r2SCAN+rVV10 run on 3-atom Mn cluster adsorbed on H-passivated Si(100)-2×1, one H bonded to every dimer atom, putative ground state, reactive adsorption included (remark: this method missed its lab check; an atom lies within the surface; includes the cost of raising sunken adatoms to the surface; it reacts with the surface, and a lower structure may well be missing) finished: energy gain per atom on clustering of isolated adatoms (positive if clustering is favorable) = 0.47 eV
GGA-PBEsol run on 5-atom Sb cluster on hydroxylated monoclinic HfO2(-111), with 2.3 terminal OH and 2.3 bridging OH per nm², minimum-energy configuration found, non-reacted with the surface (remark: the same calculation in r2SCAN+rVV10 missed its lab check; a cluster reacted with the surface in this method) finished: energy gain per atom on clustering of isolated adatoms (positive if clustering is favorable) = 1.68 eV, adatom detachment energy (one atom, final state an isolated adatom) = 1.12 eV, average binding energy per atom of the supported cluster, free-atom reference (positive = bound) = 2.58 eV, fragmentation energy into adsorbed clusters of 3 and 2 atoms = 1.42 eV
GGA-PBEsol run on a 2-atom Nb cluster on θ-TaN(0001), with a full layer of NH in the places of the next N, lowest form found, unreacted with the surface (remark: the same calculation in r2SCAN+rVV10 missed its lab check; rests on an intact structure that is metastable against reacting with the surface; an idealized termination) finished: energy gain per atom on clustering of isolated adatoms (positive if clustering is favorable) = -0.21 eV, adatom detachment energy (one atom, final state an isolated adatom) = -0.43 eV, excess energy per atom relative to the bulk metal = 2.02 eV
r2SCAN+rVV10 run on Cu3 cluster adsorbed on the clean (001) surface of monoclinic WO3, minimum-energy configuration found, non-reacted with the surface (remark: this method missed its lab check) finished: energy gain per atom on clustering of isolated adatoms (positive if clustering is favorable) = -0.36 eV, adatom detachment energy (one atom, final state an isolated adatom) = -0.31 eV, excess energy per atom relative to the bulk metal = 1.00 eV, average binding energy per atom of the supported cluster, free-atom reference (positive = bound) = 3.14 eV